DFT results

monoclinic HfO2 (P21/c), W on Hf's site next to a vacancy of O, on the O site with 4 Hf neighbours at a mean 2.20 Å, net spin 2 μB at charge +2 and 1 μB at charge +1, in a metastable form at charge +2 by r2SCAN meta-GGA (remark: this method missed its lab check) => (+2/+1) defect level above the top of the valence band 2.29 eV, (+2/+1) defect level below the bottom of the conduction band 2.30 eV